First-principles data

compound & space group & system & method & ΔE vs. competing-phase mixture (PBEsol) [meV/atom] \\
\hline
AgHgAsTe3 & Cc, no. 9 & compare: mixture & PBEsol against the same mixture & 36 \\
Na6Si2O6(O2) & P1, no. 1 & compare: mixture & PBEsol against the same mixture & 68 \\
MgAgSb (magnesium silver antimonide) & Cmcm, no. 63 & compare: mixture & PBEsol against the same mixture & 25 \\
orthorhombic perchlorate of potash & - & compare: mixture & PBEsol against the same mixture & -90 \\
Mn2CuGa & P4/nmm, no. 129 & compare: mixture & PBEsol against the same mixture & -31 \\
Fe2Sc3Al3O12 & Ia-3d, no. 230 & compare: mixture & PBEsol against the same mixture & 129 \\
LiH6AsO6 & R3 & compare: mixture & PBEsol against the same mixture & 37 \\
Y2SbAs & R-3m, no. 166 & compare: mixture & PBEsol against the same mixture & 16 \\
Li2AgBi & F-43m & compare: mixture & PBEsol against the same mixture & 8 \\
Tl2PtI6 & P4/mnc, no. 128 & compare: mixture & PBEsol against the same mixture & -27 \\
Tl2PbCdSe4 & C2 & compare: mixture & PBEsol against the same mixture & 58 \\
Li2Pd2Sn & R3m, no. 160 & compare: mixture & PBEsol against the same mixture & 18 \\
Rb2HfZr3O9 & R3m & compare: mixture & PBEsol against the same mixture & 40 \\
Zn(OH)2·2H2O & C2, no. 5 & compare: mixture & PBEsol against the same mixture & 30 \\
Zr2CuSb3 & P-4m2 & compare: mixture & PBEsol against the same mixture & 65 \\
NaAlSnO4 & P-6 & compare: mixture & PBEsol against the same mixture & 35 \\
Ca2Sn2Si3O12 & I4_1/acd, no. 142 & compare: mixture & PBEsol against the same mixture & 37 \\
FrLiMgI4 & I222, no. 23 & compare: mixture & PBEsol against the same mixture & 29 \\
Co2O2(SO4)·2H2O & I-4, no. 82 & compare: mixture & PBEsol against the same mixture & 8 \\
WFe4Al3 & Im-3m, no. 229 & compare: mixture & PBEsol against the same mixture & -117 \\
Ba2BC2N2(CN) & Cm & compare: mixture & PBEsol against the same mixture & 416 \\
orthorhombic LuFeO3 & Pnma, no. 62 & compare: mixture & PBEsol against the same mixture & 18 \\
Li2Cu2Co5O10 & P-3m1, no. 164 & compare: mixture & PBEsol against the same mixture & 27 \\
CoNi14In7 & Amm2, no. 38 & compare: mixture & PBEsol against the same mixture relaxed again & 41 \\